Simulation summary

Calculations on the band of the O-H stretch of weakly hydrogen-bonded OH bonded to Si (the 2nd highest in wavenumber of 3 such; one mode per cell) at the reacting site after the step Hf-O-H* + HfCl4 → Hf-O-HfCl3* + HCl (earlier: HfCl4 binds at O-H and loses Cl as HCl, then H2O replaces the grafted group's Cl with OH, releasing HCl (three times)) on α-cristobalite SiO2(101) slab bearing 4.9 single silanols (≡Si-OH) per square nanometer of surface (1.6 nm² per periodic cell) with r2SCAN+rVV10 (remark: not checked against measurements; the product may have lower forms) yield an IR intensity per cell with the field normal to the surface of 160 km/mol.